{"formula": "SiHMe3 adsorbed on bare Co(0001)", "case": "coverage 1.19 per nm², reacted: split into SiC3H9 (on Co) and H (on Co), 1 Si-H bond opened", "xc": "r2SCAN+rVV10", "remark": "this method missed its lab check; other products may be lower", "reactive adsorption energy from the gas (negative if exothermic) [eV]": -1.55}